RuF₅···SiH₄ precursor complex on the gas-phase silylation pathway to Ru(SiH₃)F₄ + HF, quartet by ωB97X-D3(BJ) -> entropy at 298 K and 1 bar relative to the separated reactants -133.4 J/(mol K), Ru-H distance (additional bond between the two reactants) 1.83 Å, Ru-H Mayer bond order (additional bond between the two reactants) 0.35, total Hirshfeld charge on the first reactant's atoms -0.21 e, net spin population on the first reactant's atoms 3.01